Computed values

Calculations on the gas-phase dissociative electron attachment e⁻ + GaMeF → GaMe + F⁻ with ωB97M-V//ωB97X-D3(BJ) (remark: not checked against measurements) yield an E_th (thermochemical, 0 K) of 0.64 eV.
Calculations on an isolated pair of neutral K and Sn atoms (lowest electronic state found, relative to the separate atoms) with scalar-relativistic LDA (remark: not checked against measurements) yield an interaction energy at a separation of 0.25 Å of 9837.6 eV, an interaction energy at a separation of 0.3 Å of 6524.9 eV, an interaction energy at a separation of 0.35 Å of 4398.8 eV, an interaction energy at a separation of 0.4 Å of 3087.8 eV, an interaction energy at a separation of 0.45 Å of 2241.1 eV and an interaction energy at a separation of 0.5 Å of 1674.8 eV.
With r2SCAN+rVV10, we obtain for monoclinic (P21/c) Hf0.5Zr0.5O2 with Be on 3.12% of the cation sites and compensating vacancies on 1.56% of the O sites (clamped to the polar phase's (001) plane at 0% biaxial strain, in its own lowest orientation, one quasi-random Zr16Hf15BeO63 cell) (remark: not checked against measurements) a calculated band gap (counting any defect levels) of 4.07 eV.
Calculations on dissociative electron capture by gaseous ReO2F to give ReO2 + F⁻ with r2SCAN-D4//ωB97X-D3(BJ) (remark: not checked against measurements) yield an E_th (thermochemical, 0 K) of 2.78 eV.
Calculations on one Ar atom in amorphous-phase Al3O3N with rev-vdW-DF2 on r2SCAN+rVV10 geometries (remark: not checked against measurements; a learned potential made the glass; in some cells one of the path's saddles is unconfirmed, so the barrier may be too low, or a lower path may be missing) yield a median of E_TS − E_gas for permeation over 5 cells (TS: highest point of the easiest path through the glass, gas: free-gas reference state) of 5.48 eV and an overall diffusion barrier along the optimal minimum-energy path (MEP) through the glass, referenced to the lowest-energy site (5-cell median) of 3.41 eV.
Calculations on RuAl (No. 221) (stretched along [111] with all other stress components relaxed to a constant 2 GPa hydrostatic tension, stress and strain in excess of their hydrostatic values) with r2SCAN (remark: run without spin, though a magnetic state lies lower at the highest stress; past the first instability in r2SCAN) yield a strain perpendicular to both the pulling direction and [1-10] at 15% axial extension of -3.6 %, a strain perpendicular to both the pulling direction and [1-10] at 17.5% axial extension of -4.2 %, a strain perpendicular to both the pulling direction and [1-10] at 20% axial extension of -4.8 % and a strain perpendicular to both the pulling direction and [1-10] at 22.5% axial extension of -5.4 %.
Calculations on the aqueous cleavage of the Si-Si bond of SiH3-SiH3 (a cluster model of silicon) by HF with H3O⁺ (direct reaction with 1 M pre-associated etchant without forming an adduct, 3 extra explicit solvent waters) with ωB97M-V/SMD//B3LYP-D4 (remark: this method missed its lab check) yield an electronic energy of the entrance-channel complex relative to the separated-reactant asymptote of -14.0 kJ/mol, an electronic energy of the transition state relative to the separated reactants (Si-F forms, Si-Si breaks and 3 H transfers) of 78.8 kJ/mol and an electronic energy of the post-reaction complex with respect to the separated reactants of -109.1 kJ/mol.
With rev-vdW-DF2, we obtain for a 2-atom Ti cluster on a free monolayer of MoS2, with one top S in 16 missing (lowest form found, unreacted with the surface) (remark: the same calculation in r2SCAN+rVV10 missed its lab check; rests on an intact structure that is metastable against reacting with the surface; the flat form isn't level) an E_f/atom, referenced to the bulk metal of 0.92 eV and an energy released per atom on forming the adsorbed cluster from free gas-phase atoms (positive if exothermic) of 4.47 eV.
Calculations on Se on C's site in C (Fd-3m) (neutral, 1e20 defects/cm³) with r2SCAN + T-matrix and Boltzmann transport (remark: this method missed its lab check) yield an average phonon-defect scattering rate at 4 THz due to force-constant changes only of 4.5 ns⁻¹, an average phonon-defect scattering rate at 6 THz due to force-constant changes only of 40 ns⁻¹, an average phonon-defect scattering rate at 8 THz due to force-constant changes only of 290 ns⁻¹, an average phonon-defect scattering rate at 12 THz due to force-constant changes only of 200 ns⁻¹, an average phonon-defect scattering rate at 16 THz due to force-constant changes only of 120 ns⁻¹ and an average phonon-defect scattering rate at 24 THz due to force-constant changes only of 120 ns⁻¹.
With r2SCAN, we obtain for oxygen vacancy in TiN(001)/amorphous Al2O3/TiN(001) capacitor stack with 5.2 nm⁻² of additional oxygen (in a-Al2O3, 3.8 Å from the outermost atomic plane of the electrode at interface 2, coordinated by 3 Al, 8.6×10¹³ cm⁻²) (remark: one site in one model) a number of electrons transferred from the defect to the electrode (Bader) of 0.73 and a d_min(Al–Al) across the vacancy of 3.22 angstrom.
With HSE06-D3(BJ)//r2SCAN+rVV10, we obtain for the reaction Ge2H6(g) → GeH3* + GeH3* (dissociative adsorption) at the two atoms of one dimer (bare Si and bare Si) on H-terminated Si(001)-(2×1) apart from the reaction site, with one subsurface Ge atom directly below the reaction site (surface cell area 2.36 nm²) (remark: not checked against measurements) a precursor-state adsorption energy before reaction (negative = bound) of -0.69 eV and a reaction energy with the separated reactants as the zero of energy, to the product of -2.87 eV.
With RPBE + transition-state theory with r2SCAN vibrations, we obtain for the Lu adatom on a CrB-type LuSi(010) surface whose outermost layer is lutetium (most stable termination, unreconstructed) (remark: the same calculation in r2SCAN missed its lab check on pure metals' adatoms; uses lower magnetic states in which it wasn't relaxed; this ideal face wouldn't be stable in equilibrium) a log10 of the single-defect diffusivity transverse to [001] in cm² s⁻¹ at 300 °C of -10.1, a log₁₀ δD (surface mass transport, cm³/s, 100 °C, across [001], stoichiometric) of -50.8, a log₁₀ δD (surface mass transport, cm³/s, 300 °C, across [001], stoichiometric) of -36.2 and a log₁₀ δD (surface mass transport, cm³/s, 400 °C, across [001], stoichiometric) of -32.1.
Calculations on a Ga atom (bonded to 5 O at 1.81 to 2.22 Å) in a-In-Ga-O (cation ratio In:Ga = 1:5) (quenched structure 2, no defects) with LAK on r2SCAN geometries (remark: such values missed their lab check; a learned potential made the glass) yield a C_Q(⁷¹Ga) of 26.0 MHz.
With r2SCAN, we obtain for a Zn atom (bonded to 3 O and 1 H; to 4 O without the defect; 1.76 Å from the defect) at an O vacancy holding one H (charge -1; as H on metal; the missing O was bonded to 4 Zn; nearest metals Zn at 1.8 Å, Zn at 1.9 Å, Zn at 2.4 Å, Zn at 2.6 Å and Zn at 3.2 Å) in a-In-Zn-O (cation ratio In:Zn = 1:5) (remark: not checked against measurements; a learned potential made the glass; it may ionize in a larger cell; metals trap two of the electrons, and in HSE06 such forms are almost never as stable as charge +1; without the cell's charged background, about 0.2 eV higher per unit of positive charge; with the core hole its sign may differ) an initial-state Zn 1s core-level binding energy shift relative to the Zn average in the defect-free film of 0.47 eV and an initial-state zinc 1s core-electron binding energy minus that of the same atom without the defect of 0.72 eV.
Calculations on antipolar orthorhombic (Pbca) ZrO2 (clamped to the polar phase's (001) plane at +1% biaxial strain, in its own lowest orientation) with PBEsol (remark: not checked against measurements) yield a minimum pseudocubic lattice parameter of 4.983 angstrom, an intermediate pseudocubic lattice parameter of 5.101 angstrom and a longest pseudocubic lattice parameter of 5.309 angstrom.
With r2SCAN, we obtain for the W_Cu–P_Cu defect pair in Cu (No. 225) (108-atom host supercell) (remark: this method missed its lab check on indium's pairs in Cu and Ag) an E_b of the most stable configuration found (E_b > 0 for attraction) of 0.377 eV.